{"formula": "hydroxylated (-111) surface of monoclinic ZrO2, with 4.5 bridging OH groups per nm²", "case": "MoO2Cl2 adsorbed on a full inhibitor layer of ethanol (bound by EtOH + OH* → C2H5O* + H2O; 4.5 per nm²), less one molecule per cell,, slab cell with a surface area of 1.33 nm²", "xc": "transition-state theory on ωB97M-V//r2SCAN+rVV10", "remark": "not checked against measurements; with estimated vibrations", "Arrhenius E_a for molecular desorption at 400 °C [eV]": 2.30, "250 °C rate constant for desorption as the intact molecule, as log10(k/s⁻¹)": -3.5, "400 °C rate constant for desorption as the intact molecule, as log10(k/s⁻¹)": 1.5, "550 °C rate constant for desorption as the intact molecule, as log10(k/s⁻¹)": 4.6}
{"formula": "otherwise H-covered Si(001)-2×1, strained by +3.0% in its plane", "case": "reaction Cl* + H* → HCl(g) (recombinative desorption) with one atom from each of two neighbouring top atoms that aren't dimerised (SiH-Cl and SiH-H), 2.51 nm² cell", "xc": "transition-state theory on r2SCAN+rVV10", "remark": "this method missed its lab check on barriers; a lower path may exist", "log10 of k in 1/s for the activated step at a temperature of 400 °C": -2.8, "log10 of k in 1/s for the activated step at a temperature of 600 °C": 0.8, "log10 of k in 1/s for the activated step at a temperature of 800 °C": 3.1, "log10 of k in 1/s for the activated step at a temperature of 1000 °C": 4.7}
{"formula": "SiH/PtSi(011), Si-terminated (axes b < a < c)", "case": "lateral cell area: 1.58 nm²", "xc": "rev-vdW-DF2", "remark": "not checked against measurements", "E_form per adsorbate (mean, 12.0 nm⁻², reference states SiH4(g), H2(g)) [eV]": -0.32}
{"formula": "c-BN", "case": "N self-interstitial (N_i), charge 0, spin 1/2, about D2 symmetry, nucleus: N with 1 N at 1.27 Å and 2 B at 1.44 Å, part of the defect and with the most spin, mean of 2 alike", "xc": "r2SCAN on HSE06 geometries", "¹⁴N nuclear quadrupole coupling constant [MHz]": -4.32, "spin-up minus spin-down electron count in the atom's Voronoi cell [electrons]": 0.363}
{"formula": "Nb3 cluster on Cu(111)", "case": "lowest-lying isomer found, unreacted with the support", "xc": "r2SCAN+rVV10", "remark": "this method missed its lab check", "average adatom–adatom binding energy per atom of the cluster, isolated-adatom reference (positive = attractive) [eV]": 1.52, "energy to remove one atom from the cluster as an isolated adatom [eV]": 2.20, "formation energy per atom relative to the bulk metal [eV]": 1.82, "energy released per atom on forming the adsorbed cluster from free gas-phase atoms (positive if exothermic) [eV]": 4.94}
{"formula": "V_O in amorphous In-Ga-Zn-O (In:Ga:Zn = 3:1:1 at. ratio)", "case": "Δμ = 0 relative to ½O2, E_F = CBM, sample 8 with 168 atoms", "xc": "HSE06", "remark": "a learned potential made the glass; not checked against measurements", "defect formation energy at the lowest-energy site, q = +2 [eV]": 1.17, "defect formation energy at the lowest-energy site, q = 0 [eV]": 2.54}
{"formula": "amorphous indium gallium zinc oxide with an atomic ratio of In:Ga:Zn = 1:1:2", "case": "O atom (bonded to 1 Ga and 2 Zn; 1.91 Å from the defect) at interstitial H (charge -1; as a hydroxyl; nearest metals Zn at 2.3 Å, In at 2.5 Å, In at 2.8 Å, Zn at 2.8 Å and Ga at 3.1 Å)", "xc": "HSE06 on r2SCAN geometries", "remark": "such values missed their lab check; a learned potential made the glass; it may ionize in a larger cell; metals trap two of the electrons, and in HSE06 such forms are almost never as stable as charge +1; includes a lasting rearrangement of the glass", "C_Q (e²qQ/h) of ¹⁷O [MHz]": 3.65}
{"formula": "m-HfO2", "case": "Ti substitutional on Hf (Ti_Hf), charge +1, spin 1/2, about C1 symmetry, nucleus: Hf with 7 O at 2.03 to 2.27 Å, 2.27 Å from the atom with the most spin", "xc": "PBEsol on HSE06 geometries", "spin-up minus spin-down electron count in the atom's Voronoi cell [electrons]": -0.008}
{"formula": "gallium zinc oxide (amorphous, 2 Ga per 1 Zn)", "case": "O atom (bonded to 2 Ga and 1 Zn; 3.79 Å from the defect) at interstitial H (charge +1; as a hydroxyl; nearest metals Zn at 2.3 Å, Ga at 2.4 Å, Zn at 2.6 Å, Zn at 2.8 Å and Ga at 3.1 Å)", "xc": "LAK on r2SCAN geometries", "remark": "such values missed their lab check; a learned potential made the glass", "C_Q (e²qQ/h) of ¹⁷O [MHz]": 3.79}
{"formula": "wurtzite ZnO", "sg": "P63mc, hexagonal", "case": "Cu substitutional on Zn next to a Zn vacancy (Cu_Zn–V_Zn), charge 0, spin 3/2, about C1 symmetry, nucleus: Cu with 4 O at 1.82 to 1.94 Å, part of the defect and with the most spin", "xc": "HSE06", "remark": "sensitive to the k-mesh", "spin-up minus spin-down electron count in the atom's Voronoi cell [electrons]": 0.981, "net s-electron spin within the atom's projector augmented-wave sphere [electrons]": -0.007, "integrated p spin density inside the atomic PAW sphere [electrons]": 0.014, "integrated d spin density inside the atomic PAW sphere [electrons]": 0.956}
{"formula": "amorphous SiO2 with 4.1 OH/nm²", "case": "reaction OH* + Si(OH)(OtBu)3 → C12H27O4Si* + H2O (Si(OH)(OtBu)3 = tris(tert-butoxy)(hydroxy)silane), cell footprint 1.45 nm², gas pressure set to 10 Pa", "xc": "transition-state theory on ωB97M-V//r2SCAN+rVV10", "remark": "r2SCAN+rVV10 missed its lab check on sticking probabilities; one patch of a glass that a learned potential made; the slab has a lower form; with estimated vibrations", "Arrhenius activation energy referenced to the adsorbed state at 250 °C [eV]": 1.46, "log10(k/s⁻¹) from the adsorbed state at 250 °C": -1.4, "log10 of the back-reaction rate constant in s⁻¹ at 250 °C": -2.1, "log10 of the reaction probability per surface collision at 250 °C": -7.0}
{"formula": "isolated neutral Si–Xe atom pair", "case": "lowest state found, classical two-body scattering using the repulsive portion of V(R), COM collision energy", "xc": "scalar-relativistic ωB97M-V", "remark": "not checked against measurements", "transport cross-section σ_tr at E = 100 eV [Å²]": 4.64, "transport cross-section σ_tr at E = 300 eV [Å²]": 2.61, "transport cross-section σ_tr at E = 1000 eV [Å²]": 1.29, "transport cross-section σ_tr at E = 3000 eV [Å²]": 0.608}
{"formula": "Li-doped antipolar orthorhombic Pbca ZrO2 with 6.25% Li on the cation sites and 4.69% charge-compensating O vacancies on the O sites", "case": "stress-free, Zr30Li2O61 SQS supercell, one configuration", "xc": "HSE06 on r2SCAN+rVV10 geometries", "remark": "not checked against measurements", "ΔE vs. monoclinic (P2_1/c) [meV per formula unit]": 59.8}
{"formula": "hydroxylated (010) face of beta-Ga2O3 bearing 5.8 terminal and 5.8 bridging OH groups per square nanometer", "case": "C atom (in C2H5S; bonded to 2 H, C and S) of the adsorbed product of the step OH* + EtSH → SEt* + H2O, surface concentration Γ = 0.73 nm⁻²", "xc": "r2SCAN on r2SCAN+rVV10 geometries", "remark": "the product may have lower forms", "C Bader charge (ground state) [e]": -0.08, "Q_Bader of C (final state, incl. core-hole charge) [e]": -1.09, "gain in QTAIM electron population of the adsorbate due to the core hole (exaggerates the charge transfer)": 0.20}
{"formula": "α-AlF3(01-12) + 1 AlF3", "case": "ligand transfer F* + SiCl4 → Cl* + SiFCl3, which hands Cl to the added Al atom (originally bonded to 5 F), A = 1.92 nm² per surface cell", "xc": "ωB97M-V//r2SCAN+rVV10", "remark": "not checked against measurements", "E_ads before reaction (negative = bound) [eV]": -0.70, "final-state energy before desorption, relative to the separated reactants [eV]": -0.45, "overall reaction energy for the lowest-energy surface structure found, separated reactants to separated products [eV]": -0.24}
{"formula": "HF2⁻-mediated Si–Sn bond scission in the SiGeSn model cluster SiH3-SnH3 in water", "case": "extra explicit waters: 3, etchant: 1 M, mechanism: associative", "xc": "DLPNO-CCSD(T)/CBS//B3LYP-D4 plus ωB97M-V/SMD solvation", "remark": "this method missed its lab check; the change with temperature is unreliable", "log10 of the pseudo-first-order Eyring rate constant per bond in s⁻¹ at 80 °C and 1 mol/L etchant": 2.0}